Computed values

We ran HSE06 on CsO3Cl (space group P21/m) and found that its mass density is 3.071 g/cc, its average distance from each atom to its closest neighbor is 1.814 angstrom, its cell length a is 5.227 angstrom, its lattice constant b is 6.075 angstrom, its unit cell dimension c is 7.814 angstrom and its angle β between the conventional lattice vectors a and c is 109.4 degrees. Experiment gives CsO3Cl (R3m) a density of 3.57 g/cm³.
When LaScInN3 (space group Imm2) is calculated with HSE06, the mass density is 6.307 g/cc, the average distance from each atom to its closest neighbor is 2.218 angstrom, the cell length a is 3.557 angstrom, the lattice constant b is 4.453 angstrom and the mean distance between the lanthanum site and the 6 closest atoms is 2.564 angstrom.
When Li4Zn4AsP3 (space group Cm) is calculated with HSE06, the mass density is 4.054 g/cc, the average distance from each atom to its closest neighbor is 2.484 angstrom, the cell length a is 14.93 angstrom, the lattice constant b is 4.050 angstrom, the unit cell dimension c is 7.015 angstrom and the angle β between the conventional lattice vectors a and c is 118.0 degrees.
When Ru5Cu (space group P-62m) is calculated with r2SCAN, the mass density is 11.91 g/cc, the average distance from each atom to its closest neighbor is 2.611 angstrom, the cell length a is 4.629 angstrom, the unit cell dimension c is 4.274 angstrom and the mean distance between the copper site and the 12 closest atoms is 2.640 angstrom.
When NbSi5Mo2Ru4 (space group I4/mmm) is calculated with r2SCAN, the mass density is 8.552 g/cc, the average distance from each atom to its closest neighbor is 2.577 angstrom, the cell length a is 4.215 angstrom, the unit cell dimension c is 18.14 angstrom and the mean distance between the niobium site and the 8 closest atoms is 2.619 angstrom.
When NaRbAu2 (space group P4/mmm) is calculated with r2SCAN, the mass density is 7.669 g/cc, the average distance from each atom to its closest neighbor is 3.125 angstrom, the cell length a is 3.763 angstrom, the unit cell dimension c is 7.684 angstrom and the mean distance between the sodium site and the 14 closest atoms is 3.362 angstrom.
When Zr3Ga (space group Pm-3m) is calculated with r2SCAN, the mass density is 6.960 g/cc, the average distance from each atom to its closest neighbor is 3.071 angstrom, the cell length a is 4.343 angstrom and the mean distance between the gallium site and the 12 closest atoms is 3.071 angstrom.
We ran r2SCAN on YAu (space group Cmcm) and found that its mass density is 9.981 g/cc, its average distance from each atom to its closest neighbor is 3.009 angstrom, its cell length a is 3.739 angstrom, its lattice constant b is 10.98 angstrom, its unit cell dimension c is 4.634 angstrom and its mean distance between the gold site and the 9 closest atoms is 3.040 angstrom.
When Rh2ZnAl (space group Fm-3m) (uniaxially strained by +1% along [001]) is calculated with r2SCAN, the mass density is 9.337 g/cc, the average distance from each atom to its closest neighbor is 2.583 angstrom, the minimum distance from Al to its nearest neighbors is 2.583 angstrom, the maximum first-shell Al–neighbour separation r_max is 2.583 angstrom and the mean lateral strain ε_lat is -0.309 %.
We ran r2SCAN on GaAlO3 (space group Cm) and found that its mass density is 3.645 g/cc, its average distance from each atom to its closest neighbor is 1.783 angstrom, its cell length a is 8.379 angstrom, its lattice constant b is 5.408 angstrom, its unit cell dimension c is 2.910 angstrom and its angle β between the conventional lattice vectors a and c is 90.02 degrees.
We ran r2SCAN on BaMgInSn2 (space group I-4m2) and found that its mass density is 5.624 g/cc, its average distance from each atom to its closest neighbor is 3.126 angstrom, its cell length a is 4.782 angstrom, its unit cell dimension c is 13.27 angstrom and its mean distance between the indium site and the 4 closest atoms is 2.979 angstrom.
We ran HSE06 on AlGa3P2Bi2 (space group C2) and found that its mass density is 5.848 g/cc, its average distance from each atom to its closest neighbor is 2.474 angstrom, its cell length a is 13.06 angstrom, its lattice constant b is 5.910 angstrom, its unit cell dimension c is 5.907 angstrom and its angle β between the conventional lattice vectors a and c is 116.9 degrees.
We ran r2SCAN+D3(BJ) on Y2S2Se (space group R-3m) and found that its mass density is 4.037 g/cc, its average distance from each atom to its closest neighbor is 2.701 angstrom and its mean separation ⟨d⟩ between yttrium and its 6 closest neighbors is 2.818 angstrom.
We ran r2SCAN on PtCoSi (space group F-43m) and found that its mass density is 11.48 g/cc, its average distance from each atom to its closest neighbor is 2.366 angstrom, its cell length a is 5.465 angstrom and its mean distance between the cobalt site and the 4 closest atoms is 2.366 angstrom.
When RbInC2O6 (space group R-3) is calculated with r2SCAN, the mass density is 3.768 g/cc, the average distance from each atom to its closest neighbor is 1.530 angstrom, the cell length a is 4.985 angstrom, the unit cell dimension c is 19.68 angstrom and the mean distance between the indium site and the 6 closest atoms is 2.156 angstrom.
We ran HSE06 on MgAuO2 (space group C2/m) and found that its mass density is 8.673 g/cc, its average distance from each atom to its closest neighbor is 2.082 angstrom, its cell length a is 6.515 angstrom, its lattice constant b is 9.143 angstrom, its unit cell dimension c is 3.256 angstrom and its angle β between the conventional lattice vectors a and c is 90.23 degrees.
When Co4Pd (space group Immm) is calculated with r2SCAN, the mass density is 9.650 g/cc, the average distance from each atom to its closest neighbor is 2.457 angstrom, the cell length a is 2.621 angstrom, the lattice constant b is 3.426 angstrom, the unit cell dimension c is 13.11 angstrom and the mean distance between the palladium site and the 12 closest atoms is 2.624 angstrom.
We ran r2SCAN+D3(BJ) on Hf2IClBr4 (space group Pm) and found that its mass density is 5.471 g/cc, its average distance from each atom to its closest neighbor is 2.647 angstrom, its cell length a is 6.770 angstrom, its lattice constant b is 6.178 angstrom, its unit cell dimension c is 6.869 angstrom and its angle β between the conventional lattice vectors a and c is 117.6 degrees.
We ran r2SCAN on GaSc2Al3N6 (space group P3m1) and found that its mass density is 4.726 g/cc, its average distance from each atom to its closest neighbor is 2.105 angstrom, its cell length a is 2.997 angstrom, its unit cell dimension c is 14.67 angstrom and its mean distance between the gallium site and the 6 closest atoms is 2.116 angstrom.
When GaAlAs2 (space group P2/m) is calculated with r2SCAN, the mass density is 4.364 g/cc, the average distance from each atom to its closest neighbor is 2.464 angstrom, the cell length a is 6.959 angstrom, the lattice constant b is 4.021 angstrom, the unit cell dimension c is 7.094 angstrom and the angle β between the conventional lattice vectors a and c is 109.1 degrees.
When TlGaPBi (space group Cc) is calculated with r2SCAN, the mass density is 7.309 g/cc, the average distance from each atom to its closest neighbor is 2.542 angstrom, the cell length a is 8.811 angstrom, the lattice constant b is 8.790 angstrom, the unit cell dimension c is 7.390 angstrom and the angle β between the conventional lattice vectors a and c is 125.3 degrees.
We ran r2SCAN on ZnS (zinc monosulfide) (space group P42/mnm) and found that its mass density is 3.934 g/cc, its average distance from each atom to its closest neighbor is 2.306 angstrom, its cell length a is 6.550 angstrom, its unit cell dimension c is 3.835 angstrom and its mean distance between the sulfur site and the 4 closest atoms is 2.338 angstrom. As measured, ZnS (wurtzite, P63mc) has a density of 4.0859 g/cm³ (298 K, X-ray diffraction).
We ran r2SCAN on KLiPdO2 (space group C2/m) and found that its mass density is 3.885 g/cc, its average distance from each atom to its closest neighbor is 2.115 angstrom, its cell length a is 10.16 angstrom, its lattice constant b is 5.588 angstrom, its unit cell dimension c is 5.761 angstrom and its angle β between the conventional lattice vectors a and c is 105.4 degrees.
We ran r2SCAN on AuGaO2 (space group P63/mmc) and found that its mass density is 10.31 g/cc, its average distance from each atom to its closest neighbor is 2.020 angstrom, its cell length a is 3.003 angstrom, its unit cell dimension c is 12.32 angstrom and its mean distance between the gallium site and the 6 closest atoms is 1.996 angstrom.